First-principles data

Ga2Al5Sb7 (space group I-4m2), neutral Sb vacancy (site 4 of 4), 28-atom cell, from the pure elements | DFT-r2SCAN | defect formation energy: 3.50 eV